β-Si$_{3}$N$_{4}$(0001) with 6.0 NH$_{2}$/nm² and 6.0 NH/nm², band of the wag of NH2 bonded to Hf and Si (mixed with the twist of NH2 bonded to Hf and Si; the highest in wavenumber of 3 such; one mode per cell) at the reacting site before the step N-H* + N-HfCl3* → (N)2HfCl2* + HCl (earlier: HfCl4 binds at N-H and loses Cl as HCl), in-plane cell area of 1.5 nm² | r2SCAN+rVV10 (remark: not checked against measurements) | IR intensity per cell with the field normal to the surface 33 km/mol
amorphous SiO2 with 4.1 OH per nm², band of the antisymmetric Si-O stretch of OH bonded to Si (mixed with the bend of OH bonded to Si; one mode per cell) at the reacting site before the step O-H* + HfCl4 → O-HfCl3* + HCl, 1.5 nm² cell | r2SCAN+rVV10 (remark: not checked against measurements; one small patch, and a learned potential made the glass) | IR intensity per cell with the field normal to the surface 16 km/mol
Mo(110) with 0.5 ML O in threefold hollows, (2×1), band of the skeletal bend at N bonded to two C and two Mo (mixed with the antisymmetric Mo-N stretch of N bonded to two C and two Mo; the lower in wavenumber of 2 such; one mode per cell) at the reacting site after the step SiMe3(NMe2) → SiMe3* + NMe2*, in-plane cell area of 1.1 nm² | r2SCAN+rVV10 (remark: not checked against measurements; the product may have lower forms) | IR intensity per cell with the field normal to the surface 0.0 km/mol
Si(110) surface with all other sites capped by H, band of the symmetric B-Cl stretch of Cl bonded to B (mixed with the Si-B stretch of B bonded to two Cl and Si; the higher in wavenumber of 2 such; one mode per cell) at the reacting site after the step BCl3(g) → BCl2* + Cl* (at two bonded surface atoms (bare Si and bare Si)), in-plane cell area of 1.3 nm² | DFT-PBEsol (remark: not checked against measurements; the product may have lower forms; rough, from few k-points) | per-cell infrared absorption intensity summed over x and y in the surface plane 50 km/mol
bare Ir(111), band of the skeletal bend at CH bonded to two C and Co (mixed with the bend of CH bonded to two C and Co; the higher in wavenumber of 2 such; one mode per cell) at the reacting site after the step CoCp(CO)2 → Co(C5H5)(CO)* + CO*, 1.0 nm² cell | r2SCAN+rVV10 (remark: not checked against measurements; the product may have lower forms) | IR intensity per cell with the field normal to the surface 0.7 km/mol
pristine MgO(100), band of the antisymmetric deformation of CH3 bonded to Mg and Si (mixed with the antisymmetric deformation of CH3 bonded to N; antisymmetric deformation of CH3 bonded to Si; 3 modes per cell) at the reacting site after the step SiMe3(NMe2) → SiMe3* + NMe2*, in-plane cell area of 1.4 nm² | rev-vdW-DF2 (remark: not checked against measurements; the product may have lower forms) | IR intensity per cell with the field normal to the surface 2.6 km/mol
amorphous InGaZnO$_{4}$ surface model (OH coverage = 6.9 nm⁻²), band of the O-H stretch of OH bonded to Ga (one mode per cell) at the reacting site before the step O-HfCl3* + H2O → O-HfCl2(OH)* + HCl (earlier: HfCl4 binds at O-H and loses Cl as HCl), in-plane cell area of 1.2 nm² | r2SCAN+rVV10 (remark: not checked against measurements; one small patch, and a learned potential made the glass; other bonds also changed, which the equation doesn't show) | IR intensity per cell with the field normal to the surface 12 km/mol
hydroxylated α-Al$_{2}$O$_{3}$(0001) slab bearing 15.3 bridging OH per square nanometer of surface, band of the antisymmetric Mo-O stretch of O bonded to two Al and Mo (mixed with the skeletal bend at Al bonded to six O; 2 modes per cell) at the reacting site after the step O-H* + (O)2MoF4* → (O)3MoF3* + HF (earlier: MoF6 binds at O-H and loses F as HF, then the grafted group loses F as HF to another O-H), in-plane cell area of 1.4 nm² | DFT-PBEsol (remark: not checked against measurements; the product may have lower forms; less sure, as it couples to atoms that were held) | IR intensity per cell with the field normal to the surface 4.2 km/mol
Ru(0001) with 0.25 ML of O in hcp hollows, (2×2), band of the antisymmetric Ru-O stretch of O bonded to three Ru and Si (one mode per cell) at the reacting site after the step SiMe3(NMe2) → SiMe3* + NMe2*, in-plane cell area of 1.0 nm² | r2SCAN+rVV10 (remark: not checked against measurements; the product may have lower forms) | IR intensity per cell with the field normal to the surface 0.0 km/mol
amorphous HfO$_{2}$ surface model (OH coverage = 6.7 nm⁻²), band of the antisymmetric Hf-O stretch of OH bonded to two Hf (mixed with the Hf-O stretch of O bonded to two Hf; the lower in wavenumber of 2 such; 2 modes per cell) at the reacting site after the step O-HfCl3* + H2O → O-HfCl2(OH)* + HCl (earlier: HfCl4 binds at O-H and loses Cl as HCl), in-plane cell area of 1.2 nm² | rev-vdW-DF2 (remark: not checked against measurements; one small patch, and a learned potential made the glass; the product may have lower forms; less sure, as it couples to atoms that were held) | IR intensity per cell with the field normal to the surface 3.7 km/mol
Ge(100)-(2×1)-H phase with all dimers doubly occupied as H–Ge–Ge–H, band of the antisymmetric C-H stretch of CH3 bonded to N (one mode per cell) at the reacting site after the step Ge-H* + Hf(NEtMe)4 → Ge-NEtMe* + HfH(NEtMe)3, in-plane cell area of 1.3 nm² | DFT-PBEsol (remark: not checked against measurements; the product may have lower forms; rough, from few k-points) | per-cell infrared absorption intensity summed over x and y in the surface plane 7.8 km/mol
pristine GaN(10$\bar{1}$0), band of the Mo-O stretch of O bonded to Mo (one mode per cell) at the reacting site after the step MoO2Cl2 → MoO2Cl* + Cl*, in-plane cell area of 1.0 nm² | DFT-PBEsol (remark: not checked against measurements; the product may have lower forms; rough, from few k-points) | per-cell infrared absorption intensity summed over x and y in the surface plane 27 km/mol